Computed values

Crystal, Symmetry, Case, Method, γ_surf [J/m²]
AlNi2Ti2, P4/mbm, "(100) surface, 10.1 Å film", MEAM (force field), 2.42